When the (110) surface of CaPtPdIn (space group F-43m) (9.4 Å film) is calculated with DFT-HSE06 (remark: doubtful: it includes the strain energy of another functional's geometry), the surface energy σ is 0.53 J/m2.
When the (100) surface of Pt4Cu3Sn (space group I4/mmm) (10.0 Å film) is calculated with BEEF-vdW (remark: doubtful: it includes the strain energy of another functional's geometry), the surface energy σ is 1.49 J/m2.
When a ZrNi₂In₅(100) slab (space group I4/mmm) (10.8 Å slab) is calculated with SevenNet-l3i5 (machine-learned potential), the surface energy σ is 0.73 J/m2.
We ran DFT-PBEsol on a MgPtPdAl(110) slab (space group F-43m) (8.7 Å slab) and found that its surface energy σ is 1.30 J/m2.
We ran HSE12s on the (010) surface of SrCa3Ge2 (space group Pmc21) (9.0 Å film) (remark: doubtful: it includes the strain energy of another functional's geometry) and found that its surface energy σ is 0.63 J/m2.
We ran WC on the (001) surface of HfVGe (space group P4/nmm) (7.2 Å film) (remark: doubtful: it includes the strain energy of another functional's geometry) and found that its surface energy σ is 2.37 J/m2.
When a Cu₂ZnSnSeTe₃(010) slab (space group Cm) (4.2 Å slab) is calculated with DFT (LDA) (remark: doubtful: it includes the strain energy of another functional's geometry), the surface energy σ is 0.51 J/m2.
When the (100) surface of TaPd (space group P4/nmm) (9.8 Å film) is calculated with DFT-r2SCAN, the surface energy σ is 2.71 J/m2.
When a Cd₂HgSeTe₂(010) slab (space group Cmc2₁) (3.9 Å slab) is calculated with DFT-PBEsol, the surface energy σ is 0.20 J/m2.
When the (110) surface of Nb3IrPt2 (space group P4/mmm) (7.9 Å film) is calculated with HISS (remark: doubtful: it includes the strain energy of another functional's geometry), the surface energy σ is 2.97 J/m2.
We ran PBEsol+D3 on an anti-K2NiF4-type K₄OBr₂(100) slab (7.7 Å slab) (remark: doubtful: it includes the strain energy of another functional's geometry) and found that its surface energy σ is 0.37 J/m2.
When a HfNb₂Ga₂(100) slab (space group P4/mbm) (7.0 Å slab) is calculated with DFT-r2SCAN, the surface energy σ is 2.63 J/m2.
We ran MACE-MPA-0 (machine-learned potential) on a MgScNi(10-10) slab (space group P-62m) (6.1 Å slab) and found that its surface energy σ is 1.16 J/m2.
We ran MACE-MPA-0 (machine-learned potential) on a Sr₂Zn₆Ga₃(10-10) slab (space group P-62m) (6.7 Å slab) and found that its surface energy σ is 0.64 J/m2.
When the (11-20) surface of Mg2Cd3S5 (space group R-3m) (5.6 Å film) is calculated with DFT-HSE06 (remark: doubtful: it includes the strain energy of another functional's geometry), the surface energy σ is 0.89 J/m2.
We ran DFT-r2SCAN on the (001) surface of MgIn2 (space group C2/c) (6.9 Å film) and found that its surface energy σ is 0.65 J/m2.